Calculated properties

Within DFT (r2SCAN), an O atom (bonded to 2 In and 1 Zn; 3.27 Å from the defect) at interstitial H (charge +1; as a hydroxyl; nearest metals Ga at 2.5 Å, In at 2.6 Å, In at 2.7 Å, In at 2.9 Å and Ga at 2.9 Å) in amorphous InGaZnO4 (remark: such values missed their lab check; a learned potential made the glass; includes a lasting rearrangement of the glass) is found to have a quadrupole coupling C_Q of ¹⁷O of 5.58 MHz and a field-gradient asymmetry η of 0.14.